Computed values

1. (001)-oriented S₂₄Sc₄Zr₉ surface (Cm): r2SCAN+rVV10 surface energy γ 0.16 J m⁻²
2. wurtz-stannite CdLi₂S₄Si: r2SCAN+rVV10 cell volume per atom 20.3 Å3/atom